First-principles data

Formula	Case	Theory	Remark	Result
amorphous indium-gallium oxide (1:2 In:Ga)	Ga atom (bonded to 4 O; 3.87 Å from the defect) at interstitial H (charge -1; as a hydroxyl; nearest metals Ga at 2.3 Å, Ga at 2.4 Å, Ga at 2.6 Å, Ga at 3.0 Å and In at 3.3 Å)	r2SCAN	such values missed their lab check; a learned potential made the glass; metals trap two of the electrons, and in HSE06 such forms are almost never as stable as charge +1	⁷¹Ga quadrupole coupling C_Q (eQV_zz/h) 9.2 MHz; quadrupole asymmetry parameter η 0.41
amorphous indium-gallium oxide (1:5 In:Ga)	Ga atom (bonded to 4 O; 3.81 Å from the defect) at interstitial H (charge -1; as a hydroxyl; nearest metals Ga at 2.5 Å, In at 2.7 Å, Ga at 2.7 Å, Ga at 2.9 Å and Ga at 2.9 Å)	HSE06 on r2SCAN geometries	such values missed their lab check; a learned potential made the glass; metals trap two of the electrons, and in HSE06 such forms are almost never as stable as charge +1	⁷¹Ga quadrupole coupling C_Q (eQV_zz/h) 13.6 MHz
amorphous gallium-zinc oxide (5:1 Ga:Zn)	Ga atom (bonded to 4 O; to 5 O without the defect; 2.15 Å from the defect) at an O vacancy (charge +2; the missing O was bonded to 3 Ga; nearest metals Ga at 2.0 Å, Ga at 2.1 Å, Ga at 2.7 Å, Ga at 2.7 Å and Zn at 3.2 Å)	LAK on r2SCAN geometries	such values missed their lab check; a learned potential made the glass	⁷¹Ga quadrupole coupling C_Q (eQV_zz/h) 14.3 MHz
Ga2O3 (amorphous)	Ga atom (bonded to 6 O at 1.84 to 2.18 Å), pristine, quenched model 7	HSE06 on r2SCAN geometries	such values missed their lab check; a learned potential made the glass	⁷¹Ga quadrupole coupling C_Q (eQV_zz/h) -23.3 MHz